DFT results

compound, case, functional, remark, zinc-67 quadrupolar coupling C_Q [MHz]
low-density amorphous structure of InGaZnO4 at 4.75 grams per cubic centimetre, "Zn atom (bonded to 4 O; 3.82 Å from the defect) at an O vacancy (charge +2; the missing O was bonded to 2 In, 1 Ga and 1 Zn; nearest metals Ga at 2.1 Å, In at 2.2 Å, In at 2.7 Å, Zn at 2.9 Å and Ga at 3.1 Å)", LAK on r²SCAN geometries, "such values missed their lab check; a learned potential made the glass; includes a lasting rearrangement of the glass; the sign means little, as η is near 1", 30.3